Computed values

optB88-vdW on rev-vdW-DF2 geometries run on pristine (-111) facet of monoclinic-phase ZrO2, ordered monolayer of the carboxylic acid C8H8O2 (R-COOH → RCOO* + H*, R = benzyl, H* on a surface anion), 4.51 molecules/nm², 2 per cell (remark: not checked against measurements) finished: grafting energy per molecule from the vapour onto the ungrafted surface (favourable when negative) = -2.45 eV
rev-vdW-DF2 run on uncoated wurtzite-phase ZnO (10-10), ordered monolayer of the thiol C2H6S (R-SH → RS* + H*, R = ethyl, H* on a surface anion), 2.98 molecules/nm², 1 per cell (remark: not checked against measurements) finished: grafting energy per molecule from the vapour onto the ungrafted surface (favourable when negative) = -2.01 eV, monolayer formation energy per unit area from the uncoated surface and the gas (negative if favourable) = -6.0 eV/nm²
r2SCAN+rVV10 on rev-vdW-DF2 geometries run on clean rutile SnO2(110), ordered monolayer of the carboxylic acid C12H25NO2 (R-COOH → RCOO* + H*, R = 11-aminoundecyl, H* on a surface anion), 4.66 molecules/nm², 2 per cell (remark: not checked against measurements; sensitive to the slab's thickness; not every molecule is bonded to the surface; protons moved, so the layer isn't quite the equation's product) finished: grafting energy per molecule from the vapour onto the ungrafted surface (favourable when negative) = -3.04 eV
r2SCAN+rVV10 on rev-vdW-DF2 geometries run on clean (110) facet of RuAl, ordered monolayer of the phosphonic acid C6H7O3P (R-PO(OH)2 → RPO3H* + ½ H2, R = phenyl), 3.19 molecules/nm², 2 per cell (remark: not checked against measurements; r2SCAN+rVV10's magnetism here may be an artefact; a ring has leant over, and binds through its carbons) finished: grafting energy per molecule from the vapour onto the ungrafted surface (favourable when negative) = -2.66 eV
rev-vdW-DF2 run on clean silver (111) surface, ordered monolayer of the alkyne C8H6 (R-C≡CH → RCC* + ½ H2, R = phenyl), 3.47 molecules/nm², 1 per cell (remark: not checked against measurements) finished: grafting energy per molecule from the vapour onto the ungrafted surface (favourable when negative) = -0.32 eV, monolayer formation energy per unit area from the uncoated surface and the gas (negative if favourable) = -1.1 eV/nm², work function of the bare surface = 4.76 eV
BEEF-vdW on rev-vdW-DF2 geometries run on clean (110) facet of RuO2, ordered monolayer of the alcohol C4H10O (R-OH → RO* + H*, R = butyl, H* on a surface anion), 2.55 molecules/nm², 1 per cell (remark: not checked against measurements; r2SCAN+rVV10's magnetism here may be an artefact; without spin, though the layer may be magnetic) finished: grafting energy per molecule from the vapour onto the ungrafted surface (favourable when negative) = -1.62 eV
optB88-vdW on rev-vdW-DF2 geometries run on clean rutile TiO2(110), ordered monolayer of the phosphonic acid C2H7O3P (R-PO(OH)2 → RPO3H* + H*, R = ethyl, H* on a surface anion), 2.61 molecules/nm², 1 per cell (remark: not checked against measurements; sensitive to the slab's thickness) finished: grafting energy per molecule from the vapour onto the ungrafted surface (favourable when negative) = -2.86 eV
optB88-vdW on rev-vdW-DF2 geometries run on bare Cu(100), ordered monolayer of the carboxylic acid C13H23F3O2 (R-COOH → RCOO* + ½ H2, R = 12,12,12-trifluorododecyl), 4.51 molecules per nm², 2 per cell (remark: not checked against measurements) finished: grafting energy per molecule from the vapour onto the ungrafted surface (favourable when negative) = -2.41 eV
BEEF-vdW on rev-vdW-DF2 geometries run on clean (100) facet of MgO, ordered monolayer of the sulfonic acid C18H38O3S (R-SO3H → RSO3* + H*, R = octadecyl, H* on a surface anion), 3.79 molecules/nm², 1 per cell (remark: not checked against measurements) finished: grafting energy per molecule from the vapour onto the ungrafted surface (favourable when negative) = -2.54 eV
r2SCAN+rVV10 on rev-vdW-DF2 geometries run on bare Ir(111), ordered monolayer of the carboxylic acid C9H18O2 (R-COOH → RCOO* + ½ H2, R = octyl), 4.49 molecules per nm², 2 per cell (remark: not checked against measurements; a thicker slab probably binds a little more strongly) finished: grafting energy per molecule from the vapour onto the ungrafted surface (favourable when negative) = -1.51 eV
BEEF-vdW on rev-vdW-DF2 geometries run on bare Ta(110), ordered monolayer of the alkyne C20H38 (R-C≡CH → RCC* + ½ H2, R = octadecyl), 3.72 molecules per nm², 2 per cell (remark: not checked against measurements) finished: grafting energy per molecule from the vapour onto the ungrafted surface (favourable when negative) = -4.82 eV, work function of the bare surface = 5.01 eV
BEEF-vdW on rev-vdW-DF2 geometries run on bare Ni(111), ordered monolayer of the thiol C12H10S (R-SH → RS* + ½ H2, R = biphenyl-4-yl), 3.21 molecules per nm², 1 per cell (remark: not checked against measurements) finished: grafting energy per molecule from the vapour onto the ungrafted surface (favourable when negative) = -1.71 eV, work function of the bare surface = 5.27 eV
rev-vdW-DF2 run on clean gold (111) surface, ordered monolayer of the phosphonic acid C11H25O3P (R-PO(OH)2 → RPO3H* + ½ H2, R = undecyl), 4.58 molecules/nm², 1 per cell (remark: not checked against measurements; without the herringbone reconstruction) finished: grafting energy per molecule from the vapour onto the ungrafted surface (favourable when negative) = -1.29 eV, monolayer formation energy per unit area from the uncoated surface and the gas (negative if favourable) = -5.9 eV/nm², work function of the bare surface = 5.44 eV
rev-vdW-DF2 run on hydroxylated α-Al2O3(1-102), with 4.1 terminal OH and 4.1 bridging OH per nm², ordered monolayer of the aminosilane C12H29NSi (O-H* + R-SiMe2(NMe2) → O-SiMe2R* + HNMe2, R = octyl), 2.05 molecules per nm², 1 per cell (remark: not checked against measurements) finished: grafting energy per molecule from the vapour onto the ungrafted surface (favourable when negative) = -1.45 eV, monolayer formation energy per unit area from the uncoated surface and the gas (negative if favourable) = -3.0 eV/nm²
BEEF-vdW on rev-vdW-DF2 geometries run on clean (100) facet of ZrN, ordered monolayer of the phosphonic acid C8H19O3P (R-PO(OH)2 → RPO3H* + ½ H2, R = octyl), 3.82 molecules/nm², 2 per cell (remark: not checked against measurements) finished: grafting energy per molecule from the vapour onto the ungrafted surface (favourable when negative) = -3.98 eV, work function of the bare surface = 2.70 eV
optB88-vdW on rev-vdW-DF2 geometries run on bare WC(0001), ending in W, ordered monolayer of the phosphonic acid C12H27O3P (R-PO(OH)2 → RPO3H* + ½ H2, R = dodecyl), 3.42 molecules/nm², 1 per cell (remark: not checked against measurements) finished: grafting energy per molecule from the vapour onto the ungrafted surface (favourable when negative) = -4.00 eV